{"formula": "ligand redistribution WH2Cl3(g) + BH3(g) → WH3Cl2(g) + BH2Cl(g)", "xc": "PBE0-D3(BJ)//ωB97X-D3(BJ)", "remark": "not checked against measurements; a structure keeps a stray imaginary mode; strong spin-orbit coupling is left out", "H(products) − H(reactants) at 298 K [kJ mol⁻¹]": 4.7}
{"formula": "cubic yttrium sesquioxide", "case": "complex of substitutional N on the O site and an interstitial H atom, charge -1, spin 1/2, about C1 symmetry, nucleus: Y with 5 O at 2.24 to 2.39 Å, 1 N at 2.43 Å and 1 H at 2.53 Å, with the most spin", "xc": "DD-PBE0 on HSE06 geometries", "remark": "this charge is never the stable one", "atomic spin population (Voronoi partitioning) [electrons]": 0.160}
{"formula": "SiMe3Cl adsorbed on amorphous Ta2O5 with 4.7 OH per nm²", "case": "molecularly adsorbed at 0.79 per nm²", "xc": "ωB97M-V//r²SCAN+rVV10", "remark": "not checked against measurements; one small patch, and a learned potential made the glass; the surface is metastable, as it has a lower form; at best metastable, as a reacted form is lower in r2SCAN+rVV10", "adsorption energy (negative if bound) [eV]": -0.85}
{"formula": "monoclinic gallium sesquioxide", "case": "substitutional Cd on the Ga site, charge +1, spin 1, on the Ga site with 6 O at a mean 2.00 Å, about Cs symmetry, nucleus: Ga with 4 O at 1.82 to 1.89 Å, 3.33 Å from the atom with the most spin", "xc": "HSE06", "remark": "the isotropic part lacks core polarization", "A_iso(⁶⁹Ga) [MHz]": -16.0, "dipolar hyperfine coupling T(⁶⁹Ga) (A∥ = A_iso + 2T) [MHz]": 0.33}
{"formula": "Ge(111), with one Br on each top Ge atom", "case": "etch step (*Ge)3GeBr + NH3(g) → (*Ge)3Ge(NH2) + HBr(g) (NH3 replacing Br), 1.25 nm² cell", "xc": "rev-vdW-DF2//r²SCAN+rVV10", "remark": "r2SCAN+rVV10 missed its lab check on barriers; a higher saddle may lie on the way; other bonds change too", "intrinsic activation energy (relative to the adsorbed reactant) [eV]": 0.94, "E_TS − E_separated reactants [eV]": 0.80, "activation energy of the reverse reaction, measured from the adsorbed products [eV]": 0.37, "effective activation energy E_a,eff (largest uphill climb from any state to a later one, desorption included) [eV]": 0.94}
{"formula": "Ge4Se3S", "sg": "P-1", "case": "Rh on Ge's site, an ordered alloy, on the 2i site with 1 S + 2 Se neighbours at a mean 2.53 Å", "xc": "r²SCAN+rVV10", "minimum Rh–S interatomic distance in charge state +1 [Å]": 2.42, "Rh dopant offset from the lattice site at q = +1 [Å]": 0.94, "minimum Rh–S interatomic distance in charge state 0 [Å]": 2.47, "Rh dopant offset from the lattice site at q = 0 [Å]": 0.91, "minimum Rh–Ge interatomic distance in charge state -2 [Å]": 2.41, "Rh dopant offset from the lattice site at q = -2 [Å]": 0.94}
{"formula": "rhombohedral lanthanum aluminium oxide", "case": "substitutional Ca on the La site, spin-polarized, total moment 2 μB at charge state +1 and 1 μB at charge state 0", "xc": "DD-r²SCAN", "remark": "from an extrapolated curve; such barriers missed their lab check, and real ones can be far lower", "classical hole trapping barrier from configuration-coordinate potential energy curves, defect charge 0 before capture [eV]": 0.04, "ΔE_b for h⁺ capture (Marcus), initial charge state 0 [eV]": 0.06}
{"formula": "H–Si(100)(2×1) with one Si–H bond per dimer atom", "case": "gain peak (mostly the twist of CH2 bonded to C and Si) in the infrared difference spectrum (after less before, reacting groups only, field normal to the surface, 20 cm-1 line width) of the step Si-H* + Si(nPr)Cl3 → Si-Si(nPr)Cl2* + HCl, 1.2 nm² surface cell", "xc": "r²SCAN+rVV10", "remark": "not checked against measurements; the product may have lower forms", "gain in integrated IR intensity per cell, taken as that of one line of matching height [km/mol]": 1.0}
{"formula": "monoclinic ZrO2", "sg": "P21/c", "case": "Si on Zr's site next to Si on Zr's site, charge 0, C1 symmetry, local vibrational mode: the 3rd highest of 3", "xc": "r2SCAN", "remark": "its lab check passed, but had no case like this", "harmonic frequency ω [cm^-1]": 859, "ω_harm (72-site cell, 1 k-point) [cm^-1]": 867, "harmonic vibrational wavenumber with ³⁰Si substituted for ²⁸Si at both Si atoms of the defect [cm^-1]": 856}
{"formula": "bare AlAs(110)", "case": "reaction Sb(CH3)3(g) → Sb(CH3)2* + CH3* (dissociative adsorption; Sb(CH3)2 goes to the As atom and CH3 to the Al atom) at two bonded surface atoms (bare Al and bare As), cell area 1.36 nm²", "xc": "HSE06-D3(BJ)//r²SCAN+rVV10", "remark": "r2SCAN+rVV10 missed its lab check on barriers; a higher saddle may lie on the way", "E_a (from the adsorbed state) [eV]": 1.69, "barrier height measured from the separated reactants [eV]": 0.15, "ΔE‡_rev [eV]": 2.15}
{"formula": "amorphous In-Ga-Zn-O (In:Ga:Zn = 3:2:1)", "case": "O atom (bonded to 2 In and 1 Ga at 1.85 to 2.17 Å), quenched structure 6, no defects", "xc": "HSE06 on r²SCAN geometries", "remark": "such values missed their lab check; a learned potential made the glass", "C_Q (e²qQ/h) of ¹⁷O [MHz]": 5.30}
{"formula": "decomposition of surface-bound HCOOH to surface-bound COOH and H on Mo(321) with 9.0 coadsorbed CO per nm²", "case": "supercell area of 1.11 nm²", "xc": "rev-vdW-DF2", "remark": "this method missed its lab check on clean surfaces' barriers; the layer has a lower arrangement that the search missed; the layer rearranges into a higher form than its reference, and a lower one may exist; the search may have missed a lower arrangement of the layer; any barrier to entering the layer is left out", "E_TS relative to the gas-phase reactant [eV]": -0.71}
{"formula": "the aqueous cleavage of the Si-O bond of Si(OSiH3)2(O⁻)-OSiH3 (a cluster model of SiO2 in an alkali) by HF", "case": "3 further explicit waters, etchant at 1 mol/L, associative path", "xc": "r²SCAN-D4/SMD//B3LYP-D4", "remark": "this method missed its lab check", "G_rel of the reactant complex (RC) at 25 °C, with the infinitely separated reactants set to zero [kJ mol⁻¹]": -34.9, "ΔG of TS1 for Si-F bond formation at 25 °C with respect to the separate reactants [kJ mol⁻¹]": -10.3, "Gibbs free energy of the intermediate (adduct) relative to the separated reactants at 25 °C [kJ mol⁻¹]": -26.7, "Gibbs free energy change ΔG on going from the separated reactants to the second TS (Si–O scission) at 25 °C [kJ mol⁻¹]": 13.8, "ΔG of the product complex vs. separated reactants (25 °C) [kJ mol⁻¹]": -25.4}
{"formula": "the aqueous cleavage of the Si-O bond of Si(OH)-O at a corner of the cube Si8O12, whose other corners bear H (a cluster model of SiO2) by HF with H3O⁺", "case": "3 further explicit waters, etchant at 1 mol/L, its parts already together, associative path", "xc": "ωB97M-V/SMD//B3LYP-D4", "remark": "this method missed its lab check; the change with temperature is unreliable", "activation free energy at 80 °C (largest rise from the reactants or any earlier minimum) [kJ mol⁻¹]": 82.9, "log10(k_Eyring/s⁻¹) per bond at 80 °C with 1 mol/L pre-associated etchant": 0.6}
{"formula": "clean NiO(100) surface", "case": "reaction NiCl2(NH3)2* + 2 H* (on O) → Ni vacancy holding 2 H + NiCl2(NH3)2(g) at a top Ni atom (originally bonded to 5 O), 1.38 nm² supercell", "xc": "HSE06-D3(BJ)//r²SCAN+rVV10", "remark": "not checked against measurements; another spin state is close in energy", "energy required for desorption of the etch product [eV]": 2.65}
{"formula": "gaseous Hf(NMe2)3(SMe)", "case": "name: tris(dimethylamido)(methanethiolato)hafnium", "xc": "r²SCAN-D4//ωB97X-D3(BJ)", "remark": "not checked against measurements; the ion is at best metastable", "adiabatic electron affinity E_ea [eV]": -0.25, "first VDE of the corresponding monoanion [eV]": 0.47}